Pt3S5Se (Cm, monoclinic) by PET-OMat-S+D3(BJ) (machine-learned potential) (remark: doubtful: it relaxed to a cell whose proportions differ from the given one's by over 8%) -> E_form -0.47 eV per atom
ordered PtSe1.4Te0.6 (P3m1, trigonal), Vac_Pt^{0} (site 1 of 5), 45-atom cell, from the pure elements by rev-vdW-DF2 (remark: doubtful) -> defect formation energy 1.68 eV